DFT results

HSE06 hybrid DFT gives interstitial H near the a-SiO2/a-InGaZnO4 interface (6.0 Å from interface 2 in a-SiO2, bonded to 1 O for q = +1 and to 1 Si for q = -1) (remark: one site in one model; this method missed its lab check) an isotropic HFCC (1H) of the atom with the largest spin population, charge state 0 of 1465.4 MHz. HSE06 hybrid DFT gives interstitial H near the interface of Al2O3 on GaN(0001) (5.1 Å into the GaN from interface 2, the N face, (000-1), of GaN against Al2O3, bonded to 1 N at charge +1, bonded to 3 Ga at charge -1) (remark: one site in one model; this method missed its lab check) an isotropic HFCC (1H) of the atom with the largest spin population, charge state 0 of 1178.1 MHz. HSE06 hybrid DFT gives interstitial H near the interface of SiO2 on the polar faces of GaN (3.9 Å into the amorphous SiO2 from interface 2, the N face, (000-1), of GaN against SiO2, bonded to 1 O at charge +1, bonded to 1 Ga at charge -1) (remark: one site in one model; this method missed its lab check) an isotropic HFCC (1H) of the atom with the largest spin population, charge state 0 of 1444.8 MHz. HSE06 hybrid DFT predicts that interstitial H near the interface of Hf0.5Zr0.5O2/SiO2 on Si(001) (1.6 Å into the amorphous SiO2 from interface 1, the upper (001) face of Si against SiO2, bonded to 1 Si at charge +1, bonded to 1 Si at charge -1) (remark: one site in one model; this method missed its lab check) has an isotropic HFCC (1H) of the atom with the largest spin population, charge state 0 of 1453.3 MHz. HSE06 hybrid DFT predicts that interstitial H near the interface of SiO2 on the polar faces of 4H-SiC (4.1 Å into the amorphous SiO2 from interface 2, the C face, (000-1), of 4H-SiC against SiO2, bonded to 1 O at charge +1, bonded to 1 Si at charge -1) (remark: one site in one model; this method missed its lab check) has an isotropic HFCC (1H) of the atom with the largest spin population, charge state 0 of 1461.8 MHz. HSE06 hybrid DFT gives H_i near the Al2SiO5/GaN(0001) interface (5.1 Å into the GaN from interface 2, the N face, (000-1), of GaN against Al2SiO5, bonded to 1 Ga + 1 N at charge +1, bonded to 3 Ga at charge -1) (remark: one site in one model; this method missed its lab check) an isotropic HFCC (1H) of the atom with the largest spin population, charge state 0 of 1176.8 MHz. HSE06 hybrid DFT predicts that interstitial H near the interface of monoclinic HfO2(001) on amorphous SiO2 (3.2 Å into the amorphous SiO2 from interface 2, bonded to 1 O at charge +1, bonded to 1 Si at charge -1) (remark: one site in one model; this method missed its lab check) has an isotropic HFCC (1H) of the atom with the largest spin population, charge state 0 of 1456.8 MHz. HSE06 hybrid DFT gives interstitial hydrogen near the interfaces of a HfO2/SiO2 bilayer dielectric on Si(110) (0.1 Å into the amorphous SiO2 from interface 3, the second interface of SiO2 with HfO2, bonded to 1 O at charge +1, bonded to 2 Hf at charge -1) (remark: one site in one model; this method missed its lab check) an isotropic HFCC (1H) of the atom with the largest spin population, charge state 0 of 1406.7 MHz.